DFT results

Tricarbonyl(trimethylenemethane)ruthenium adsorbed on a full inhibitor layer of aniline (bound by aniline + OH* → C6H6N* + H2O; 4.2 per nm²), less one molecule per cell, on amorphous HfO2 film surface with an areal OH density of 6.7/nm² (1.19 nm² cell) was studied in optB88-vdW//r2SCAN+rVV10 (remark: not checked against measurements; one patch of a glass that a learned potential made), where its energy change on adsorption of the intact molecule (negative if bound) equals -0.70 eV. The reaction Ga(acac)2* + F* + Sn(acac)2(g) → Ga(acac)3* + SnF(acac)(g) at the added Ga atom (originally bonded to 6 F) on GaF3(01-12) slab with one more GaF3 unit (2.01 nm² cell) was studied in r2SCAN+rVV10 (remark: not checked against measurements; a state may be metastable; crowded by its periodic images), where its reaction energy of the ligand uptake step equals 0.20 eV. Within LDA, Al-doped polar orthorhombic ZrO2 (Pca2₁) with Al on 6.25% of cation sites and charge-compensating vacancies on 1.56% of O sites ((001) film at -3% biaxial strain, one quasi-random Zr30Al2O63 cell) (remark: not checked against measurements) is found to have an a-axis lattice parameter of 5.034 Å, a cell parameter b of 4.850 Å and a unit-cell parameter c of 5.124 Å. Within rev-vdW-DF2, the reaction CH3CH* → CH3* + CH* on Si-terminated MnP-type RhSi(011) (axes b < a < c) (remark: not checked against measurements) is found to have a reaction energy at infinite separation of the adsorbed species of 0.36 eV. Within DD-r2SCAN, an yttrium dopant on a silicon site in zincblende Si0.5Ge0.5 [F-43m, cubic] (an ordered alloy, net spin 0 μB at charge +1 and 1 μB at charge 0) (remark: a lower electronic state was found; such values missed their lab check) is found to have a classical (Franck-Condon) emission energy for radiative electron capture at charge +1 of 0.83 eV and a vertical excitation energy from the VBM to the defect level, initial charge state +1 of 0.26 eV. Within r2SCAN-D4//ωB97X-D3(BJ), gas-phase W(CO)2⁺ production via e⁻ + W(CO)3 → W(CO)2⁺ + CO + 2e⁻ (remark: not checked against measurements; a ground state's spin is unsure) is found to have a 0 K thermochemical limit for the reaction of 10.56 eV. Within r2SCAN+rVV10, a surface Si atom (bonded to H and 2 Si, and to O of the adsorbate; 0.2 Å above the adsorbate-free surface's top heavy atom) beside reacted N2O (split into N2 (with no bond to the surface) and O (on Si)) on H–Si(111) (one Si–H bond per top-layer atom) (coverage 0.87 per nm²) (remark: other products may be lower) is found to have a Si–H bond length of 1.49 Å, a Si-Si bond distance of 2.32 Å and a Si(surface)-O(adsorbate) bond distance of 1.63 Å. Within r2SCAN+rVV10 on rescaled r2SCAN geometries, bromine trapped by the aluminum vacancy in CuAl2 [I4/mcm, tetragonal] (Br next to 6 Al and 4 Cu) (remark: not checked against measurements; the small cell strains the interstitial, raising its energy) is found to have a binding energy of interstitial bromine to the vacancy excluding ZPE (positive for attraction) of 2.10 eV and a zero-point-corrected vacancy binding energy E_bind of interstitial Br (ZPE from r2SCAN, positive when binding is favorable) of 2.11 eV. Within HSE06 ΔSCF on r2SCAN+rVV10 geometries, a surface Si atom (bonded to 3 O and C; 2.7 Å below the adsorbate-free surface's top heavy atom) beside reacted XeF2 (split into Xe (with no bond to the surface), CH3F (with CH3 from the slab, with no bond to the surface) and F (on Si)) on amorphous SiO2 with 4.1 Si-CH3 per nm² (coverage 0.69 per nm²) (remark: its lab check passed, but had no case like this; one small patch, and a learned potential made the glass; other products may be lower) is found to have a Si 2p3/2 core ionization energy (relative to the vacuum level of the surface with no adsorbate, calibrated using one experimental peak) of 107.61 eV and a ΔEB(Si 2p3/2) relative to the substrate line of -0.49 eV. The 24 Zn atoms in a-InGaZnO4 obtained at a quenching rate of 270 K ps⁻¹ (defect-free, quenched sample 2) was studied in r²SCAN (remark: such values missed their lab check; a learned potential made the glass), where its overall mean magnitude of the ⁶⁷Zn NMR quadrupolar coupling C_Q equals 26.1 MHz, its average absolute nuclear quadrupole coupling constant (C_Q) of ⁶⁷Zn for the 19 sites with 4-fold oxygen coordination equals 24.2 MHz and its average absolute nuclear quadrupole coupling constant (C_Q) of ⁶⁷Zn for the 3 sites with 5-fold oxygen coordination equals 21.8 MHz. Within r2SCAN-D4//ωB97X-D3(BJ), gaseous CaCl (name: calcium monochloride) (remark: not checked against measurements) is found to have an ionisation energy (vertical) of 5.93 eV, an adiabatic IE of 5.87 eV, an electron affinity at the fixed neutral geometry of 0.98 eV, an adiabatic electron affinity (EA_a) of 1.02 eV and a VDE of the anion of 1.06 eV. Within scalar-relativistic ωB97M-V, the isolated neutral Ge–Ag diatomic system (lowest electronic state found, relative to the separate atoms) (remark: not checked against measurements) is found to have an interatomic potential at 0.3 Å of 9307.2 eV, an interatomic potential at 0.35 Å of 6220.7 eV, an interatomic potential at 0.4 Å of 4357.7 eV, an interatomic potential at 0.45 Å of 3135.4 eV, an interatomic potential at 0.5 Å of 2230.6 eV and an interatomic potential at 0.6 Å of 1193.9 eV.